DFT results

HSE06 predicts that near-interfacial V_O defect with one N atom added, a-SiO2 on a-InGaZnO4, model #2 (0.5 Å from interface 2 on the amorphous InGaZnO4 side) (remark: one site in one model; shallow levels aren't counted; includes a wider rearrangement of the stack; a more oxidized form may be more stable; a charge that is stable in HSE06 wasn't tried in r2SCAN) has a stable defect charge at EF − EV = 0, with EV that of a-InGaZnO4 of 5 e.